First-principles data

1. Br8PbTcTl2 (P2/m, #10): r2SCAN+rVV10 distance to the next valence band of its spin 0.20 eV